Formula & Symmetry & Method & Result \\
\hline
CdZnO2 & R3m & r2SCAN & energy above hull (E_hull) 100 meV atom⁻¹; atomisation energy per atom 3.40 eV atom⁻¹; mass density 6.27 g/cm3 \\
Sc3Cu2In & P4/mmm & r2SCAN & maximum ρλ over the transport axes 13.6 ×10⁻¹⁶ Ω m² \\
Pd8Ga2Al & Immm & r2SCAN & calculated energy gap 0.0 eV \\
Ta6FeRu & I4/mmm & r2SCAN & mean Bader charge on tantalum atoms 0.34 e; mean Bader charge on iron atoms -0.57 e; mean Bader charge on ruthenium atoms -1.45 e \\
Y3In2Al & P4/mmm & r2SCAN & electric field gradient (EFG) Vzz at indium nuclei -0.45 ×10²¹ V/m²; (Vxx − Vyy)/Vzz at the In site 0.00; In quadrupolar coupling constant CQ (absolute value) 8.38 MHz; highest NQR transition frequency for In 1.40 MHz; electric field gradient (EFG) Vzz at aluminum nuclei 0.01 ×10²¹ V/m² \\
La6Ru2PdBr3 & C2/m & r2SCAN+rVV10 & formation energy per atom -1.1 eV atom⁻¹ \\
Sc2TaGe2 & P4/mbm & r2SCAN & net magnetic moment μ 0.0 μB/atom \\
Mn2CoPtN & P4/mmm & r2SCAN & real part of the dielectric function at 633 nm 2.8; ε″(633 nm) 23 \\